compound, symmetry, system, method, remark, result, observed
gas-phase DEA reaction ReI5 + e⁻ → ReI4⁻ + I, -, -, B2GP-PLYP-D3(BJ)//ωB97X-D3(BJ), not checked against measurements, thermochemical threshold energy at 0 K -1.25 eV, -
hydroxylated α-cristobalite SiO2(101) with 4.9 single silanols per nm², -, "etch step (*O)3Si(OH) + HF(g) → (*O)3SiF + H2O(g) (HF replacing OH, with a neighbouring group of the surface as the proton's relay), A = 1.63 nm² per surface cell", ωB97M-V//r2SCAN+rVV10, not checked against measurements, "adsorption energy before reaction (negative if bound) -0.63 eV; reaction energy (from the separated reactants to the separated products) -0.23 eV; reaction energy (from the separated reactants to the separated products, at the best site found) -0.32 eV; reaction energy (from the separated reactants to the adsorbed products, before desorption) -0.48 eV; desorption energy of the gaseous product 0.25 eV", -
molybdenum disilicide (MoSi2), -, "(2 1 -3)-oriented surface, C11b structure, unreconstructed, vicinal to (110)", RPBE on rescaled PBEsol geometries, not checked against measurements, surface energy 2.21 J/m2, -
IGZO (InGaZnO4), P2/m, "lithium-vacancy pair (Li_Zn–V_In), cation-ordered structure, In site coordinated by 6 O, average distance 2.19 Å, total magnetic moment 3 μB for q = +1 and 2 μB for q = 0", HISS + one-dimensional multiphonon theory with HSE06 coupling, "the same atoms are lower as another defect; the carrier changes its orbital on the way; from an extrapolated curve; other routes probably dominate; such values missed their lab check badly, and real capture can be far faster", direct multiphonon capture cross-section at 300 K (electron capture at charge +1) 3.6e-21 cm², -
"In-Ga-Zn oxide (amorphous, 2:1:2 metal atomic ratio)", -, "In atom (bonded to 6 O; 2.35 Å from the defect) at an O vacancy (charge +2; the missing O was bonded to 2 In and 1 Zn; nearest metals In at 2.3 Å, In at 2.4 Å, Zn at 2.8 Å, In at 2.8 Å and In at 3.1 Å)", HSE06 on r2SCAN geometries, "such values missed their lab check, which had only other elements; a learned potential made the glass; the sign means little, as η is near 1", quadrupole coupling C_Q of ¹¹⁵In -224 MHz, -
polar orthorhombic (Pca21) ZrO2 with Y on 6.25% of the cation sites and compensating vacancies on 1.56% of the O sites, -, "(111) film at -1% biaxial strain, one quasi-random Zr30Y2O63 cell, uniform polarization reversal with the polar and spacer layers swapping roles", r2SCAN+rVV10, -, volume per cation site (at the transition state) 33.94 Å³; calculated band gap (at the transition state) 4.01 eV, -
silicon (Si), -, "molybdenum at an interstitial site (Mo_i), overall spin moment 1 μB when the defect charge is +1, 0 μB when it is 0", r2SCAN meta-GGA, this method missed its lab check, transition level above valence band (+1/0) 0.08 eV; transition level below conduction band (+1/0) 0.70 eV, "Si (Fd-3m): defect level above the valence band = 0.28 eV (single crystal, for Mo, single donor, interstitial Mo, average of several groups' results), defect level above the valence band = 0.28 eV (for Mo, donor, interstitial, activation energy)"
the 180° domain wall on (10-10) in wurtzite Al0.704Sc0.296N, -, "the zigzag inversion boundary IDB*, one random arrangement of 216 sites", r2SCAN on r2SCAN+rVV10 geometries, not checked against measurements, "wall energy 162 mJ/m²; mean barrier for the wall to move one step, held flat 375 mJ/m²", -
gaseous P(OEt)⁻, -, "doublet, anion of: ethoxophosphorus", ωB97X-D3(BJ), -, P-O distance 1.716 Å, -
breaking of the Si-N bond of the SiN_x model cluster Si(NH2)2(OH)-N(SiH3)2 by the HF/H3O⁺ pair in water, -, "3 extra explicit H2O, [preassociated etchant] = 1 M, associative mechanism", B3LYP-D4/C-PCM, "this method missed its lab check; probably overstates the barrier, as another protonated group would leave first; ωB97M-V's Si-N barriers are far below those from measured etch rates", Gibbs energy rise at 25 °C (between the two points that set ωB97M-V's barrier) 42.9 kJ/mol, -
gas-phase dissociative ionization e⁻ + AsH2(iPr) → AsH2 + iPr⁺ + 2 e⁻, -, -, B2GP-PLYP-D3(BJ)//ωB97X-D3(BJ), not checked against measurements, thermochemical threshold energy at 0 K 9.75 eV, -
β-Si3N4 (0001) facet functionalized with NH2 at 6.0/nm² and NH at 6.0/nm², -, "Mo atom (in F4H2MoN; bonded to 4 F and N, and to N of the surface) of the adsorbed product of the step N-MoF5* + NH3 → N-MoF4(NH2)* + HF (earlier: MoF6 binds at N-H and loses F as HF), adsorbed at a surface density of 0.67 × 10¹⁴ per cm²", PBEsol ΔSCF on r2SCAN+rVV10 geometries, "its lab check passed, but had no case like this; its calibration, in a metal, may not carry over; the product may have lower forms; less sure, as electrons probably drifted into a level that the hole pulls down; functionals disagree widely; less sure for a transition metal in a compound", "core-level Mo 3d5/2 binding energy (from the vacuum level of the adsorbate-free surface, calibrated to one measured line) 235.28 eV", -
La4C5Cl2, C2/m, "relaxed using the r2SCAN functional, b the shortest axis and a the longest", HSE06 + Boltzmann transport with a constant mean free path, the same calculation in r2SCAN missed its lab check, apparent carrier density from the size of the mean Hall coefficient at 295 K 1.32 ×10²² cm⁻³; Hall mobility at 295 K per nm of mean free path 1.55 cm²/(V s), -
RuCp2 adsorbed on Ru(0001) precovered with 3.8 NH per nm², -, 1.59 nm² cell, optB88-vdW//rev-vdW-DF2, the same calculation in rev-vdW-DF2 missed its lab check on clean surfaces; it binds differently on the clean surface, change in adsorption energy from the clean surface (positive if weaker) 0.21 eV, -
"free-standing Hf0.5Zr0.5O2 slab (parent phase: tetragonal P42/nmc, orientation: (101), cation layers: 6)", -, "indexed with a = 3.6 Å, b = 3.6 Å, c = 5.2 Å, alternating Hf/Zr layers, coverage of 2 H2O per 45 Å² surface cell on each side", PBEsol on r2SCAN+rVV10 geometries, not checked against measurements, energy relative to the bulk monoclinic (P21/c) phase and free H2O at 0 K 171.9 meV per cation; energy of the crystal that it was cut from relative to the bulk monoclinic (P21/c) phase 106.6 meV per cation, -
BH2* → BH* + H* on W(110), -, -, harmonic transition-state theory on RPBE//rev-vdW-DF2, -, "log10 of the forward rate constant in s⁻¹ (200 °C) 9.9; log10 of the forward rate constant in s⁻¹ (300 °C) 10.5; log10 of the forward rate constant in s⁻¹ (400 °C) 10.9; log10 of the backward rate constant in s⁻¹ (300 °C, per site at unit coverages) 9.5", -